DFT results

Crystal  Symmetry  Case  Theory  Result
Ti₁₃Se₁₂S₁₄  No. 164  -  LDA  bulk modulus K 52 GPa
CuS4O13  P-1  scheme: MBD-FI, parts: layers  HSE06+MBD-FI (on r2SCAN+U+rVV10's structures)  HSE06+MBD-FI exfoliation energy 7.6 meV/Å²